Simulation summary

Within r2SCAN+rVV10, Sn(101) (I41/amd) grown on NaN3(01-12) (R-3m) (remark: this method failed a lab check: work of separation) is found to have an interface separation energy of 0.28 J/m^2.

ScB12(110) (Fm-3m) grown on Th3Sb4(110) (I-43d) was studied in r2SCAN+rVV10 (remark: this method failed a lab check: work of separation), where its interface separation energy equals 2.48 J/m^2.

the CoAl(110)–Ta2C(0001) interface was studied in r2SCAN+rVV10, where its work of interfacial separation per unit area equals 4.95 J/m^2, its work of adhesion (limited to the metal's work of cohesion) equals 4.95 J/m^2, its angle of contact equals 32 ° and its interface distance d_int equals 2.21 Å.

Within HSE06 + SOC, an AlxGa1−xN (x = 0.4375)/AlxGa1−xN (x = 0.1875) heterostructure, (0001) orientation, at the in-plane lattice constant of GaN is found to have a CBO (Al0.1875Ga0.8125N − Al0.4375Ga0.5625N) of -0.289 eV, a calculated energy gap of Al0.4375Ga0.5625N of 4.003 eV and a calculated energy gap of Al0.1875Ga0.8125N of 3.572 eV.